Calculated properties

Within r2SCAN meta-GGA, the (510) surface of Mg5Se4S in Cmc21 is found to have a surface energy of 0.52 J/m2.
Within G0W0@PBEsol, cubic Sc₃TlN in Pm-3m, no. 221 (start: PBEsol) is found to have a lifetime of electrons at 2 eV by G0W0 from PBEsol of 3.0 fs, an inelastic mean free path of electrons at 2 eV by G0W0 from PBEsol of 0.8 nm, a lifetime of holes at 2 eV by G0W0 from PBEsol of 5.8 fs, an inelastic mean free path of holes at 2 eV by G0W0 from PBEsol of 1.9 nm and an inelastic mean free path of electrons at 5 eV by G0W0 from PBEsol of 0.3 nm.